Calculated properties

Formula & Space group & Case & observed & Method & Remark & Result \\
\hline
WV4C5 & P-6m2 & - & - & PBEsol & - & incompressibility 321 GPa \\
Mn5HgS2Te4 & P3m1 & - & - & PET-OMat-S (machine-learned potential) & not the ground state & ΔH_f -0.19 eV atom⁻¹ \\
mercury indium iodide HgInI & F-43m, no. 216 & - & - & r2SCAN & - & volume per atom 40.7 Å^3/atom \\
IrSbP & P21/c & -1.5% biaxial strain in the (001) plane & - & DD-RSH-CAM+SOC & - & calculated bandgap energy 1.06 eV \\
scheelite-type barium molybdate & - & +1.6% uniaxial strain along [100] & unstrained BaMoO4 (scheelite, I41/a): optical gap = 4.3 eV (powder, solid-state synthesis at 900 C, crystallite size 154 nm, UV-Vis absorption) & HSE06 & - & calculated bandgap energy 5.57 eV \\
Ir-Rh-Al compound Ir2Rh3Al5 & P4/mmm, no. 123 & - & - & r2SCAN & - & DOS within ~0.2 eV of E_F 0.241 states/eV per atom \\
Ag2SnSeSTe & Cc & - & - & HSE06 & - & CBM effective mass 0.12 mₑ \\
tungsten vanadium boride W2VB4 & Immm, no. 71 & - & - & PET-OMAD-S (machine-learned potential) & without LO-TO splitting & top zone-centre optical mode 911 1/cm \\
Y2AlSi2 & Immm & +1% biaxial strain in the (001) plane & - & LDA (VWN) & - & calculated bandgap energy 0.00 eV \\
B2NP & Pmn21 & - & - & PBEsol & - & isotropic aggregate V_S 7.965 km/s; Θ_D (elastic) 1274 K \\
InCuGeS4 & I-4, no. 82 & +3% biaxial strain in the (100) plane, other dimensions held & - & mBJ & - & calculated minimum direct energy gap 1.535 eV \\
Be2MgSe2S & Cc, no. 9 & - & - & r2SCAN & - & m_h* (harmonic average over directions) 0.504 mₑ; highest Γ-point phonon frequency of the simulation cell 541.0 1/cm; formation energy referenced to the Cc phases of MgBe2Se3 and MgBe2S3 -7.333 meV atom⁻¹ \\